Simulation summary

Formula; Space group; Case; Method; Remark; Isotropic hyperfine coupling constant a_iso for ¹¹⁵In [MHz]; Axial component of the ¹¹⁵In hyperfine tensor, (A∥ − a_iso)/2 [MHz]
InGaZnO4; P2/m; Hf on In's site next to interstitial O, Ga and Zn ordered in rows, charge +2, spin 1/2, on the In site with 6 O at a mean 2.19 Å, about Cs symmetry, nucleus: In with 6 O at 2.16 to 2.24 Å, 4.76 Å from the atom with the most spin; r²SCAN on HSE06 geometries; the isotropic part lacks core polarization; -11.9; 0.14
bixbyite In2O3; -; Na atom occupying an In lattice site, charge -1, spin 1/2, on the In site with 6 O at a mean 2.18 Å, about C1 symmetry, nucleus: In with 6 O at 2.13 to 2.25 Å, 2.22 Å from the atom with the most spin; HSE06; "this charge is never the stable one; the isotropic part lacks core polarization"; -71.5; -2.50